First-principles data

r2SCAN+D4 gives a neutral N vacancy (site 1 of 4) in In5AlN4As2 (P3m1) (36-atom cell, from the pure elements) a defect formation energy of 1.04 eV.

r2SCAN+SOC predicts that a neutral vacant molybdenum site (site 1 of 3) in TaMo2N3 (P-31m, trigonal) (36-atom cell) (remark: doubtful: the average over energy may be far from the value at the Fermi level itself, and can even change the other way) has a DOS within ~0.4 eV of EF of 0.344 states/eV per atom.

PBEsol gives PdRhNi2AsP (P4mm, tetragonal) a compression modulus of 205 GPa.

vdW-DF3-opt1 predicts that Y3Cu7Zn2 (C2/m, monoclinic) has a DOS within ~0.4 eV of EF of 0.581 states/eV per atom.

MACE-MPA-0 (machine-learned potential) predicts that a neutral vacant sulfur site (next to 3 Zn) in a sheet of ZnIn2S4 (28-atom cell, from the pure elements) has a defect formation energy of 0.91 eV.

HSE06 predicts that a neutral vacant cadmium site (site 2 of 2) in Cd2HgZn2S5 (Cm, monoclinic) (30-atom cell, from the pure elements) (remark: doubtful: it includes the strain energy of another functional's geometry) has a defect formation energy of 5.03 eV.

vdW-DF-C09 predicts that Ti4Bi3Sb (R3, rhombohedral) (remark: doubtful: it includes the strain energy of another functional's geometry) has a formation enthalpy of -0.25 eV atom⁻¹.

HSE06 predicts that a neutral zinc-on-silicon antisite in Zn2SnSiN4 (I-4, tetragonal) (40-atom cell) (remark: doubtful) has a cell spin magnetic moment of 0.250 μB and a largest single-site spin moment (m_max) of 0.037 μB.

HSE06 predicts that Ba3CaMg4P4H4 (I4mm, tetragonal) has a formation energy referenced to the P4/nmm phases of BaMgPH and CaMgPH of 7.787 meV atom⁻¹.

HSE06 predicts that a neutral vacant niobium site (site 2 of 2) in Nb4InSiC2 (P-6m2, hexagonal) (32-atom cell, from the pure elements) (remark: doubtful: it includes the strain energy of another functional's geometry) has a defect formation energy of 3.63 eV.

optPBE-vdW gives a nickel-on-gold substitution (site 1 of 3) in PtAu3 (Pmm2, orthorhombic) (1 in 24) a DOS within ~0.4 eV of EF of 0.602 states/eV per atom.

HSE06 predicts that a copper-on-zinc substitution (site 4 of 4) in Hg2Zn4STe5 (P1, triclinic) (1 in 12) has a calculated widest gap in the density of states around EF of 1.016 eV and a calculated HOMO-LUMO gap of 0.000 eV.

SG4 gives the Ca2RuZn6 (0001) surface (P-3m1, trigonal) (5.8 Å film) (remark: doubtful: it includes the strain energy of another functional's geometry) a surface energy of 0.99 J m-2.

PBEsol gives a neutral vacant selenium site (site 3 of 5) in Cd3Zn3SSe5 (P3m1, trigonal) (36-atom cell, from the pure elements) a defect formation energy of 2.20 eV.

GW (G0W0 from HSE06) predicts that Mg2Cd2S2TeSe (Pm) has a calculated bandgap energy of 2.81 eV.

HSE06 predicts that the BaAu3Bi3 (0001) surface (P6_3/m, hexagonal) (4.8 Å film) has a work function Φ of 2.72 eV.